Task: estimate the r²SCAN molecular dynamics result for one impact of a neutral 75 eV Ar atom on Si(100)-(2×1), with one Br on each dimer atom (incident along the normal, aimed at a point 0.1 Å from the highest Si atom, on a line that passes 0.77 Å from Br 2.1 Å above the top and 0.10 Å from Si at the top, slab at 0 K) (remark: the total energy wasn't well conserved; one trajectory, not a mean).
Answer: final KE of the retained atoms (t = 677 fs) 8.67 eV, potential-energy increase ΔEp in the final frame, at 677 fs 24.17 eV and energy lost to the surrounding solid (modeled as damping) by the end of the simulation at 677 fs 28.49 eV